crystal & system & method & remark & result \\
\hline
Sb$_2$Te$_3$ & tellurium recoil atom, tetradymite-type host, struck atom bonded to 3 Sb, 140-atom supercell, 0 K, lattice from r2SCAN+rVV10, kick about 3° from [0001], 53° from a neighbour bond, straight-line path 2.3 Å from the Te atom 3.8 Å ahead, one MD trajectory after a 11.9 eV recoil & RPBE on r²SCAN geometries & not checked against measurements & maximum potential energy along the trajectory relative to the perfect crystal 8.09 eV \\
InGaZnO$_4$ & oxygen recoil atom, layered, Ga/Zn-ordered structure, axes b < a < c, bonded to 3 In and 1 Zn, 182-atom cell at 0 K, kicked along [0.04 1 0.49], 31° from pointing at a bonded neighbour, on a line that passes 1.1 Å from the O atom 2.6 Å ahead, one trajectory after a recoil of 20.6 eV & r²SCAN & not checked against measurements; may be off, as a trajectory didn't conserve energy well & maximum potential energy along the trajectory relative to the perfect crystal 15.61 eV \\
ordered In$_{0.5}$Ga$_{0.5}$As & gallium recoil atom, CuAu-ordered zinc blende, PKA bonded to 4 As, 144-atom supercell, 0 K, recoil along [0.32 -1 -0.62], 23° from the nearest bond direction, impact parameter 1.0 Å to the As atom 2.3 Å ahead, single trajectory at E$_{PKA}$ = 24.8 eV & r²SCAN molecular dynamics & - & PE at 5.4 fs, referenced to the perfect lattice 1.14 eV; PE at 8.21 fs, referenced to the perfect lattice 3.06 eV; PE at 12.76 fs, referenced to the perfect lattice 8.07 eV; PE at 18.35 fs, referenced to the perfect lattice 9.01 eV; PE at 27.12 fs, referenced to the perfect lattice 4.28 eV; PE at 40 fs, referenced to the perfect lattice 6.02 eV \\
WS$_2$ & tungsten recoil atom, polytype 2H, knock-on atom with 6 bonds to S, 150-atom box at 0 K, r2SCAN+rVV10 cell parameters, knock-on direction roughly 3° from [$\bar{1}$010] and 38° away from heading toward a bonded neighbor, S atom 1.9 Å ahead lying 1.5 Å off the launch axis, initial kinetic energy 32.6 eV, one simulation & r²SCAN molecular dynamics & may be off, as a trajectory didn't conserve energy well & PE at 1060.04 fs, referenced to the perfect lattice 17.62 eV \\
Si$_2$N$_2$O & oxygen recoil atom, single 15.7 eV recoil event, 200-atom sinoite supercell with a > b > c at 0 K, struck atom 2-fold coordinated by Si, momentum along [-0.15 1 0.99], at 64° to the direction of a bonded atom, initial line of flight passing 0.7 Å from the O atom 3.3 Å ahead & r²SCAN molecular dynamics & - & PE at 28.48 fs, referenced to the perfect lattice 10.26 eV; PE at 41.82 fs, referenced to the perfect lattice 12.33 eV; PE at 62.89 fs, referenced to the perfect lattice 12.89 eV; PE at 93.68 fs, referenced to the perfect lattice 11.96 eV; PE at 138.55 fs, referenced to the perfect lattice 11.32 eV; PE at 209.64 fs, referenced to the perfect lattice 10.75 eV \\